Q: What does DFT-PBEsol give for substitutional Cu on the Ni site (Cu$_\text{Ni}$) (site 2 of 2) in Cs$_2$Ni$_3$P$_2$I$_2$ (space group Fmm2) (Cu doping level: 8.33%)?
A: The calculated widest gap near the Fermi level is 0.797 eV and the calculated gap between filled and empty levels is 0.079 eV.

Task: estimate the SCAN result for substitutional N on the C site (N$_\text{C}$) (next to 6 Ti) in NbTi$_3$C$_4$ (space group R$\bar{3}$m) (1/16 substitution).
Answer: density of states within about 0.4 eV of the Fermi level 0.243 states/eV per atom

Q: What does PET-OMat-S (machine-learned potential) give for MgScGe$_2$ (space group Amm2)?
A: The energy of formation is -0.44 eV per atom.

Q: What does DFT (LDA) give for a neutral Ru-site vacancy (V$_\text{Ru}$) in RuIrCo (space group P3m1) (pure-element reservoirs, 27-atom supercell)?
A: The defect formation energy is 2.19 eV.